non-crystalline Al₂O₃ carrying 7.2 OH per nm² of surface, surface O atom (bonded to 3 Al; accepting an H bond from O; 2.9 Å below the adsorbate-free surface's top heavy atom) beside intact adsorbed SiMeCl3, surface coverage 0.90 nm⁻² by r2SCAN+rVV10 (remark: one small patch, and a learned potential made the glass; the surface is metastable, as it has a lower form; at best metastable, as a reacted form is lower; a bond of the surface opens) => shortest bond length O-Al 1.79 Å, longest bond length O-Al 1.91 Å, hydrogen-bond length from H to its acceptor (accepted from O) 1.70 Å